Calculated properties

According to PET-MAD-S 1.6 (machine-learned potential), Sc2Ru6B (Fm-3m, #225) (remark: without LO-TO splitting) has a highest-frequency Γ mode without LO–TO splitting of 607 1/cm.
At the HSE06 hybrid DFT level, BaHOBr (P6_3mc, #186) (using the SrHOBr cell parameters) (remark: doubtful) shows a hole eff. mass (directional harmonic avg.) of 2.506 mₑ.
According to DFT (PBEsol), Pb4Zn3Se7 (R3m, #160) (1 GPa) has an average volume per atom of 23.4 Å^3/atom.
At the HSE06 hybrid DFT level, CoAl2TeO8 (Cmmm, #65) shows a formation energy from the elements of -1.90 eV per atom.
At the DFT (PBEsol) level, CaAs2O4 (I4/mmm, #139) (remark: doubtful: two programs disagree under PBEsol) shows a formation energy from the elements of -1.66 eV per atom.
According to r2SCAN meta-GGA, NaLiMnS2 (Cm, #8) has an average volume per atom of 18.9 Å^3/atom.
At the B1WC level, CsRb2ReO4 (I-42m, #121) (remark: doubtful: it includes the strain energy of another functional's geometry) shows an energy relative to the I-4 ordering of -5.788 meV per atom.
According to EAM (force field), CoAgCu2Al6 (P3m1, #156) has a lowest optical phonon frequency at Γ (imaginary shown as negative) of 37.90 1/cm.
According to DFT (PBEsol), Zr2TiV6Mn3 (Immm, #71) (ε_[001] = -1%, uniaxial) has a D(E) averaged from about 0.4 eV below to about 0.4 eV above EF of 1.037 states/eV per atom, a total energy per atom referenced to zero strain of 0.953 meV per atom and a uniaxial tensile stress (negative in compression) of -2.353 GPa.
According to HSE06 hybrid DFT, Ga4TaNb3O16 (C2, #5) (ε_[001] = -2.4%, uniaxial) has an average volume per atom of 10.4 Å^3/atom.
According to rev-vdW-DF2, Y2Ag5Si2 (P4/mmm, #123) has a formation energy from the elements of -0.24 eV per atom.
According to r2SCAN meta-GGA, Ti3InN (Pm-3m) (+1.2% biaxial strain in the (111) plane) has a total energy per atom referenced to zero strain of 1.377 meV per atom and a mean in-plane stress σ∥ (positive = tensile) of 1.867 GPa.
According to r2SCAN meta-GGA, RbNaCdTe2 (P2/c) (remark: doubtful: it includes the strain energy of another functional's geometry) has an energy relative to the I-4m2 ordering of -12.80 meV per atom.
At the r2SCAN meta-GGA level, CrAu3 (Pm-3m, #221) ((001) in-plane biaxial strain of -1%) shows a mean in-plane stress σ∥ (positive = tensile) of -1.110 GPa.
According to r2SCAN meta-GGA, InAl3P3Sb (Pmm2, #25) (using the InAl3P3As cell parameters) has a mean nearest-neighbour distance of 2.394 Å and a ⟨dNN⟩ (Sb site, 4-fold coordination) of 2.560 Å.
At the DFT-LDA level, Pb5HgSe6 (C2/m, #12) shows a theoretical bandgap of 0.17 eV.
According to HSE06 hybrid DFT, RbKCu4Cl4I2 (Pm, #6) has a theoretical bandgap of 3.46 eV.
According to GLLB-SC, CsBe4As3 (P4/mmm, #123) (ε_[001] = -1.5%, uniaxial) has an effective mass of electrons of 0.37 mₑ.
According to WC, Sr2Ni3Sb4 (P-4m2, #115) has a D(E) averaged from about 0.2 eV below to about 0.2 eV above EF of 0.498 states/eV per atom.
At the rVV10 level, C3H6N8 (P-1, #2) ((001) in-plane biaxial strain of +2%) shows a total energy per atom referenced to zero strain of 0.956 meV per atom and a mean in-plane stress σ∥ (positive = tensile) of 0.851 GPa.
At the LAK level, HfNbSi2C4 (P3m1, #156) shows a formation energy from the elements of -0.08 eV per atom.
At the HSE06 hybrid DFT level, C5FeSe5 (C2/c) shows a theoretical bandgap of 2.26 eV.
According to HSE06 hybrid DFT, RbCaVI2Cl4 (C2, #5) (alternating spin-up and spin-down (110) planes) has a highest spin moment of any atom of 1.907 μB.
At the Stillinger-Weber (force field) level, ordered CdSe0.125Te0.875 (Fmm2, #42) shows an average volume per atom of 33.1 Å^3/atom.